{"formula": "Ge4SeS3", "sg": "P-1", "case": "In(Ge), ordered-alloy cell, site 2i, S coordination number 3, mean interatomic distance to these S atoms 2.44 Å", "xc": "r²SCAN+rVV10", "remark": "this charge state isn't settled", "nearest-neighbor In-S distance (charge state +1) [Å]": 2.56, "Δr(In) from the lattice site, q = +1 [Å]": 0.52}
{"formula": "hexagonal La2O3", "sg": "P-3m1", "case": "Si on La's site next to a vacancy of O, charge 0, spin 1/2, on the O site with 4 La at a mean 2.39 Å, about Cs symmetry, nucleus: La with 7 O at 2.33 to 2.77 Å, 3.85 Å from the atom with the most spin, mean of 2 alike", "xc": "PBEsol on HSE06 geometries", "remark": "hardly checked against measurements for such a metal; this charge is never the stable one; the orbital term is left out, and may be large; the isotropic part lacks core polarization", "isotropic hyperfine constant a_iso of ¹³⁹La [MHz]": 16.7, "anisotropic ¹³⁹La hyperfine coupling constant b (A∥ = a + 2b) [MHz]": -0.32}
{"formula": "4H-carborundum", "sg": "P6_3mc", "case": "(Sc(Si) + B(C)) complex, 4H polytype, charge 0, on the C site with 4 Si at 1.88 to 1.90 Å and the Si site with 4 C at 1.88 to 1.89 Å, atom: Si with 3 C at 1.86 to 1.91 Å and 1 B at 1.91 Å, 1.9 Å from the defect", "xc": "PBEsol ΔSCF on r²SCAN geometries", "remark": "such values missed their lab check; the frozen core may make Si's shifts 10 to 20% too large", "ΔE_B(Si 2p) relative to the same site in the perfect lattice [eV]": -0.29, "Si 2p XPS chemical shift vs. the mean of all silicon sites in the defect-free crystal [eV]": -0.31}
{"formula": "amorphous InGaO_x (In/Ga = 2/1)", "case": "In atom (neighbours O at 1.99, 2.04, 2.08 and 2.14 Å; nearest metal Ga at 3.19 Å; 2.4 Å from the defect) at an O vacancy (charge +2; the missing O was bonded to 2 In and 1 Ga; nearest metals Ga at 2.1 Å, In at 2.3 Å, In at 2.4 Å, In at 3.4 Å and In at 3.6 Å)", "xc": "r²SCAN ΔSCF", "remark": "not checked against measurements; a learned potential made the glass; without the cell's charged background, about 0.2 eV higher per unit of positive charge", "ΔBE(In 3d) relative to the In mean in the defect-free film [eV]": 0.18}
{"formula": "PdSi (palladium monosilicide)", "sg": "Pnma", "case": "(1 0 1) surface, MnP-type lattice, b < a < c, 16.5 Å slab in a relaxed 1×1 cell, cleavage between atomic planes with 0.85 Å separation, both surfaces ending in Si, the Pd atom 2.07 Å deeper than the outermost atom", "xc": "r2SCAN meta-GGA", "z − z_bulk (z along the outward surface normal) [Å]": -0.02, "lateral displacement relative to the bulk-terminated position [Å]": 0.00, "q_Bader [e]": -0.73, "minimum Pd-Si distance [Å]": 2.41}
{"formula": "baddeleyite (zirconium(IV) oxide)", "case": "(V(O) + Ti(Zr)) complex, charge +2, on the O site with 3 Zr at 2.05 to 2.16 Å, atom: O with 1 Ti at 1.91 Å and 3 Zr at 2.17 to 2.33 Å, 1.9 Å from the defect", "xc": "PBEsol ΔSCF on r²SCAN geometries", "remark": "such values missed their lab check", "ΔE_B(O 1s) relative to the same site in the perfect lattice [eV]": 0.62, "O 1s XPS chemical shift vs. the mean of all oxygen sites in the defect-free crystal [eV]": 0.84}
{"formula": "Ti2CN", "sg": "I4_1/amd", "case": "migration of the F interstitial, kick-out configuration with F in place of N at the energy minimum, transport along the fastest axis [001]", "xc": "RPBE + harmonic transition-state theory on rescaled r²SCAN geometries and vibrations", "remark": "not checked against measurements; the lowest interstitial has a host atom off its site, which may take a high barrier to reach; in the undisturbed crystal it would dissolve less, bind to vacancies much more strongly and perhaps move faster; most of the impurity would be trapped at vacancies, so a measured diffusivity would be lower; reaching this path from the most stable site may cost more", "log₁₀[D(100 °C)/(m² s⁻¹)]": -39.0, "log₁₀[D(400 °C)/(m² s⁻¹)]": -24.9, "log₁₀[D(800 °C)/(m² s⁻¹)]": -18.3, "apparent activation energy of the diffusion coefficient at 400 °C [eV]": 2.35, "log₁₀ of the diffusivity prefactor in m²/s at 400 °C": -7.3}
{"formula": "8-formula-unit BaTiO3 perovskite supercell with 1 C substituted for Ti", "case": "sp. gr. R3m, zero applied stress, pseudo-cubic basis with c ≥ b ≥ a", "xc": "r²SCAN+rVV10", "remark": "not checked against measurements; functionals give different forms of the perovskite cell; the cell is polar, so this may be a frozen ferroelectric's response; includes local shifts around the defects", "ionic polarization P_ion (nominal charges) [μC/cm²]": 39.3}